DFT results

With HSEsol, we obtain for iron bismuth telluride (FeBiTe) (space group P21/c) a calculated E_gap of 0.70 eV.
With HSE06@PBE, we obtain for a two-dimensional structure of S2Sb2Se (-1.5% equibiaxial in-plane strain) a calculated E_gap of 1.66 eV.
With DFT-r2SCAN, we obtain for BaN2O8Si (space group C2/m) a calculated E_gap of 3.99 eV.
Calculations on L12 Fe3Ga (-1.5% uniaxial deformation along [111]) with r2SCAN+SOC yield a calculated E_gap of 0.00 eV.